Simulation summary

HfMgTi₂Sb₂ [I4mm] was studied in PBEsol+DMFT, where its largest lasting moment of a d shell in the paramagnet equals 0.341 μB, its largest instantaneous moment of a d shell equals 1.705 μB and its mass enhancement of the quasiparticles equals 1.252.

RuNi3 [Pm-3m] was studied in LDA, where its formation energy equals 0.15 eV per atom.